First-principles data

With VASP (PBEsol with hybrid band edges), we obtain for WS2 containing 10^20.7 Nb atoms/cm³, grown at 1050 °C and anion richness 0.8 (0 = anion-poor, 1 = anion-rich) (remark: an upper limit) a base-10 logarithm of the compensating charge per cubic centimeter of 12.
With HSE06 defect energies in mass-action equilibrium, we obtain for Cu2O doped to 10^18 cm⁻³ with nitrogen, grown at 1100 °C in 10^−2 bar of hydrogen with the anion chemical potential a fraction 1 of the way from the anion-poor to the anion-rich limit, and subsequently annealed at 400 °C (remark: hydrogen from H2 or its compound with the anion, whichever gives it the lower chemical potential) a base-10 logarithm of the compensating charge per cubic centimeter of 15.61.
Calculations on ZnTe, doped with 10^16.7 cm⁻³ Cu, grown at 700 °C with anion share 0.75 with our DFT code (r2SCAN) (remark: an upper limit) yield a base-10 logarithm of the compensating charge per cubic centimeter of 12.
Calculations on SnSe containing 10^18.8 Na atoms/cm³, grown at 300 °C and anion richness 1 (0 = anion-poor, 1 = anion-rich) with our DFT code (r2SCAN) (remark: an upper limit) yield a base-10 logarithm of the compensating charge per cubic centimeter of 12.